{"compound": "clean Mo(110)", "system": "surface Mo atom (bonded to 10 Mo, and to O of the adsorbate; 0.1 Å above the adsorbate-free surface's top heavy atom) beside the adsorbed product of the step CoCp(CO)2 → Co(C5H5)(CO)* + CO*, surface concentration Γ = 0.89 nm⁻²", "method": "r2SCAN on r2SCAN+rVV10 geometries", "remark": "the product may have lower forms", "Bader charge of Mo (ground state) [e]": 0.20, "Bader charge of Mo (with the core hole, counting its charge) [e]": -0.23}